Simulation summary

PBEsol (partly with r2SCAN force constants) + T-matrix and Boltzmann transport gives substitutional carbon on the silicon site in β-Si3N4 in P63/m (defect charge -2, C in a relaxed off-site position, scattering by free carriers excluded, 1e20 defects per cm³, mean over crystal directions) (remark: the same calculation in r2SCAN missed its lab check on dopants that give free carriers; the defect's scattering is probably a little low; this method makes the pure crystal's conductivity far too high) a defect-induced thermal resistivity at 300 K of 4.8 m K/kW.